[DFT-r2SCAN] Bi₃Pr₃Li₆Te₄O₂₄ in I4₁32: volume = 12.6 Å³ per atom
[r2SCANh] Cu3V4WO16 in P-1: volume = 10.2 Å³ per atom
[DFT-r2SCAN] Co2Al4O9 in P-3c1: bulk modulus = 260 GPa
[DD-r2SCANH with spin-orbit coupling] GaCs₃OS₂ in P2₁/c: calculated band gap = 4.91 eV
[DFT-r2SCAN] W₃O₈ in Pbam: density = 8.18 g/cm³, energy above competing phases = 23 meV/atom, cohesive energy = 6.50 eV/atom, states at Fermi level = 0.17 per eV per atom
[DFT-r2SCAN] Ta3Os in P4/mmm: bulk modulus = 255 GPa
[DFT-r2SCAN] V₇Nb₂Ta₂Ge in P3m1: density = 9.02 g/cm³, energy above competing phases = 20 meV/atom, cohesive energy = 5.65 eV/atom, states at Fermi level = 0.85 per eV per atom
[a learned potential, Reuss's bound at 300 K, on a structure that the potential relaxed and DFT didn't] In₃ScS₆ in P3̄1c: Reuss bulk modulus at 300 K by a learned potential = 12.1 GPa